First-principles data

* zirconium at the coincidence-lattice interface of molybdenum (110) with the nitrogen-terminated (111) face of TiN, most stable solute position, Γ = 1/0.98 atoms/nm², 14:13 interface supercell, twisted by 0.8°, TiN lattice strained 0.2% and -2.7%: r2SCAN meta-GGA (remark: an idealized interface, with no sites tried inside the TiN) nearest N neighbor distance of the Zr solute 2.15 Å, nearest Mo neighbor distance of the Zr solute 2.72 Å, Zr solute charge from Bader analysis 1.70 e, Voronoi polyhedral volume of the Zr solute atom 14.3 Å3